| Compound | Space group | Theory | Result |
|---|---|---|---|
| monoclinic O16P4V3 | C2/c | r2SCAN+U+rVV10 | mean Bader basin volume (V) 7.1 Å³; mean Bader basin volume (P) 2.9 Å³; mean Bader basin volume (O) 15.3 Å³ |
| hexagonal GeO6RaTe | P-6c2 | r2SCAN | mean Bader basin volume (Ra) 30.1 Å³; mean Bader basin volume (Ge) 6.2 Å³; mean Bader basin volume (Te) 8.7 Å³; mean Bader basin volume (O) 15.2 Å³ |
| cubic PdRhSnZn | F-43m | r2SCAN | mean Bader basin volume (Rh) 17.7 Å³; mean Bader basin volume (Pd) 16.9 Å³; mean Bader basin volume (Zn) 11.5 Å³; mean Bader basin volume (Sn) 15.7 Å³ |
| orthorhombic K3PO4 (tripotassium phosphate) | Pnma | r2SCAN | mean Bader basin volume (K) 19.4 Å³; mean Bader basin volume (P) 2.9 Å³; mean Bader basin volume (O) 17.6 Å³ |
| YRuF6 | R-3 | r2SCAN | mean Bader basin volume (Y) 12.6 Å³; mean Bader basin volume (Ru) 12.3 Å³; mean Bader basin volume (F) 16.0 Å³ |
| tetragonal AgAuCuPt | P4mm | r2SCAN | mean Bader basin volume (Pt) 17.7 Å³; mean Bader basin volume (Cu) 10.4 Å³; mean Bader basin volume (Ag) 15.2 Å³; mean Bader basin volume (Au) 18.1 Å³ |
| orthorhombic BiCSbY4 | Cmcm | r2SCAN+rVV10 | mean Bader basin volume (Y) 17.4 Å³; mean Bader basin volume (C) 18.0 Å³; mean Bader basin volume (Bi) 47.1 Å³; mean Bader basin volume (Sb) 46.5 Å³ |
| C10H10Br2HgN6O2 | P-1 | r2SCAN+rVV10 | mean Bader basin volume (Hg) 21.2 Å³; mean Bader basin volume (C) 8.5 Å³; mean Bader basin volume (O) 17.7 Å³; mean Bader basin volume (N) 15.4 Å³; mean Bader basin volume (H) 4.7 Å³; mean Bader basin volume (Br) 34.6 Å³ |
| triclinic F11OV4 | P1 | r2SCAN+U | mean Bader basin volume (V) 7.5 Å³; mean Bader basin volume (O) 14.8 Å³; mean Bader basin volume (F) 14.0 Å³ |
| tetragonal Bi2FeLa4 | I4/mmm | r2SCAN+rVV10 | mean Bader basin volume (La) 25.6 Å³; mean Bader basin volume (Fe) 18.9 Å³; mean Bader basin volume (Bi) 48.9 Å³ |
| orthorhombic GaNZr3 | Cmcm | r2SCAN | mean Bader basin volume (Zr) 16.1 Å³; mean Bader basin volume (Ga) 24.8 Å³; mean Bader basin volume (N) 12.6 Å³ |
| monoclinic AgBa4Ir | C2/c | r2SCAN | mean Bader basin volume (Ba) 35.8 Å³; mean Bader basin volume (Ir) 48.7 Å³; mean Bader basin volume (Ag) 51.9 Å³ |